{"compound": "triclinic C6H5FN2", "space_group": "P-1", "system": "at 3 GPa", "method": "rVV10", "computed energy band gap [eV]": 3.23}
{"compound": "C4H6Cl10Si4", "space_group": "P-1", "method": "HSE06+D3(BJ)", "computed energy band gap [eV]": 6.46}
{"compound": "cubic SrPbGe2O6", "space_group": "Fm-3m", "system": "+0.75% uniaxial strain along [111]", "method": "SCAN0", "computed energy band gap [eV]": 2.31}
{"compound": "Mn2RuGaN", "space_group": "P4/mmm", "method": "hybrid DFT (HSE06)", "computed energy band gap [eV]": 0.00}
{"compound": "tetragonal Ca3Ga2O6", "space_group": "I4/mmm", "system": "-2% uniaxial strain along [100]", "method": "hybrid DFT (HSE06)", "computed energy band gap [eV]": 3.30}
{"compound": "tetragonal tungsten oxytetrabromide (WOBr4)", "space_group": "I4", "system": "-2.25% biaxial strain in the (001) plane", "method": "DFT (LDA)", "computed energy band gap [eV]": 0.96}
{"compound": "ScPtCo2", "space_group": "P4/mmm", "system": "spins parallel", "method": "hybrid DFT (HSE06)", "computed energy band gap [eV]": 0.00}
{"compound": "tetragonal Hf3SnO8", "space_group": "P-4m2", "method": "hybrid DFT (HSE06)", "computed energy band gap [eV]": 4.20}
{"compound": "GaAl4N2P3", "space_group": "R3m", "method": "hybrid DFT (HSE06)", "computed energy band gap [eV]": 0.45}
{"compound": "hexagonal Pd5Pt", "space_group": "P-62m", "method": "HSEsol", "computed energy band gap [eV]": 0.00}
{"compound": "trigonal Ag2SrO2", "space_group": "P-3m1", "system": "on the lattice of Na2SrO2", "method": "WC", "computed energy band gap [eV]": 0.00}
{"compound": "tetragonal Hf2Fe2Ir2AlGa", "space_group": "P-4m2", "method": "DFT-PBEsol", "computed energy band gap [eV]": 0.00}
{"compound": "CsMoBr6", "space_group": "R-3m", "method": "DFT-PBEsol", "computed energy band gap [eV]": 0.00}
{"compound": "GeSc2Te4", "space_group": "I-4", "method": "M06-2X", "computed energy band gap [eV]": 2.58}
{"compound": "KRbCd2Ir2Cl12", "space_group": "C2", "system": "+2% uniaxial strain along [100], other dimensions held", "method": "hybrid DFT (HSE06)", "computed energy band gap [eV]": 3.81}
{"compound": "Ga4BP5", "space_group": "R3m", "method": "hybrid DFT (HSE06)", "computed energy band gap [eV]": 1.42}